Crystal; Space group; Case; Theory; Remark; Result
Mg3Cd3Se4Te2; P3m1; Bi substituting for Te (next to 4 Cd), 1 in 8; PET-OMat-S (machine-learned potential); -; ΔE_sub 1.70 eV
AgPt2Se4; P2/m, #10; neutral missing Ag atom, 28-atom supercell, elemental reference states; hybrid DFT (HSE06); doubtful: it includes the strain energy of another functional's geometry; ΔE_f 1.11 eV
Al4NiRh3; P4/mmm, #123; -; DFT (PBEsol); -; cell volume per atom 12.8 Å³/atom
Au9Ti; C2/m, #12; (010) face, 6.0 Å thick film; HSEsol; -; DOS near E_F (about ±0.2 eV) 0.356 states/eV per atom
Au2SnF8; P-1, #2; 2D sheet, 1-layer slab; HISS; -; E_vac − E_VBM 10.93 eV
Ga6NP2As3; C2; neutral As interstitial, 36-atom cell; DFT (PBEsol); doubtful; "net spin magnetisation per cell 0.280 μ_B; largest local magnetic moment (spin contribution) 0.072 μ_B"
Pt2CoRh; R-3m, #166; (11-20) face, 5.4 Å thick film; HSEsol; -; calculated E_gap 0.00 eV
MnMoWV; F-43m, #216; Sb-on-vanadium substitution, substitution level 1/8; LDA+U; doubtful: the moment doesn't fit the electron count, so bands are partly filled on this k-mesh; calculated ε(lowest unoccupied) − ε(highest occupied) 0.000 eV
Al4Ir5Mo; P4/mmm, #123; (101) face, 8.6 Å thick film; DFT (PBEsol); -; DOS near E_F (about ±0.2 eV) 0.480 states/eV per atom
Sc2YLaO6; Pmn21, #31; (010) face, 11.5 Å thick film; hybrid DFT (HSE06); -; "⟨d_NN⟩ 2.098 Å; slab thickness between the outermost nuclei 10.25 Å; shortest interatomic contact 1.965 Å"
AuPt3Ca2Ge4; P-4m2, #115; neutral interstitial B, 30-atom supercell, elemental reference states; hybrid DFT (HSE06); doubtful: it includes the strain energy of another functional's geometry; ΔE_f 2.36 eV
CuZrSc4; P4/mmm, #123; Ni-on-Cu substitution, substitution level 1/4; vdW-DF3-opt1; -; DOS near E_F (about ±0.4 eV) 1.320 states/eV per atom